Calculated properties

Task: estimate the r2SCAN result for the (100) facet of tetragonal TiVW in P4/nmm (film thickness 10.8 Å).
Answer: average nearest-neighbor distance 2.599 Å, film thickness (nucleus to nucleus) 9.296 Å and shortest interatomic distance 2.480 Å

Task: estimate the r2SCAN result for rhombohedral CsRb3Gd4Se8 in R-3m.
Answer: hole effective mass m_h* harmonically averaged over directions 0.442 m_e, polycrystalline shear modulus in the Voigt-Reuss-Hill approximation 23.00 GPa, Young's modulus (Voigt–Reuss–Hill average) 57.36 GPa, C11 72.38 GPa, C12 20.06 GPa and C13 22.02 GPa

Task: estimate the HSEsol result for the (110) facet of tetragonal Mg2SeTe in P4/mmm (film thickness 14.3 Å).
Answer: computed minimum direct band gap 1.718 eV

Q: What does HISS+SOC give for the (11-20) surface of RbK2Bi in P-6m2 (6.2 Å film)?
A: The E_vac − E_VBM is 2.04 eV.

Q: What does mBEEF give for the (010) surface of LaNi2Zn5 in Immm (7.2 Å film)?
A: The DOS within ~0.2 eV of E_F is 0.536 states/eV per atom.

Task: estimate the r2SCAN result for monoclinic Ge2TeS3 in C2.
Answer: polycrystalline shear modulus in the Voigt-Reuss-Hill approximation 13.71 GPa, Young's modulus (Voigt–Reuss–Hill average) 33.90 GPa, highest Γ-point phonon frequency of the simulation cell 382.5 cm⁻¹, Poisson's ratio (Voigt–Reuss–Hill average) 0.236, longitudinal wave speed c_L in a polycrystal 3.267 km s⁻¹ and transverse elastic wave velocity in the polycrystal 1.920 km s⁻¹

Task: estimate the rVV10 result for potassium replacing lithium (K_Li) in triclinic LiO8 in P-1 (1 of 4 replaced) (remark: doubtful: the average over energy may be far from the value at the Fermi level itself, and can even change the other way).
Answer: DOS within ~0.4 eV of E_F 0.336 states/eV per atom

Q: What does r2SCAN give for a neutral zinc self-interstitial (Zn_i) in wurtzite ZnS in P63mc (36-atom simulation cell, S-rich chemical potentials)?
A: The formation enthalpy is 5.40 eV.